Simulation summary

We ran PET-OMAD-S (machine-learned potential) on tetragonal Pd6TlSb (P4/mmm) and found that its min. optical phonon freq. at Γ (imag. as negative) is 71.51 cm⁻¹.

When trigonal PtNi3Cu2 (P-3m1) is calculated with DFT (PBEsol), the min. optical phonon freq. at Γ (imag. as negative) is 88.35 cm⁻¹.

We ran HSE06 hybrid DFT on tetragonal LaRuFeSi2 (I-4m2) and found that its min. optical phonon freq. at Γ (imag. as negative) is 131.1 cm⁻¹.

When orthorhombic Hf2ZrFe4Ge4 (Immm) is calculated with MACE-MPA-0 (machine-learned potential), the min. optical phonon freq. at Γ (imag. as negative) is 45.98 cm⁻¹.